Computed values

ωB97X-D3(BJ) predicts that gaseous PtI2 (name: platinum diiodide) has a Pt–I distance (center to ligand) of 2.440 angstrom and a bond angle ∠(I–Pt–I) of 180 degrees. PBE0-D3(BJ)//ωB97X-D3(BJ) gives the gas-phase dissociative electron attachment e⁻ + WO2(NMe2) → WO(NMe2) + O⁻ (remark: not checked against measurements) a thermochemical threshold at 0 K of 5.98 eV.